α-cristobalite SiO$_2$(101) with a single-silanol density of 4.9 nm⁻², band of the antisymmetric Si-O stretch of O bonded to two Si (one mode per cell) at the reacting site before the step O-SiMe3* + SiH(NMe2)3 → O-SiH(NMe2)2* + SiMe3(NMe2) (earlier: SiMe3(NMe2) binds at O-H and loses NMe2 as HNMe2), 1.6 nm² per periodic cell
functional: rev-vdW-DF2
remark: such values missed their lab check in r2SCAN+rVV10
harmonic vibrational wavenumber ν̃: 1041 1/cm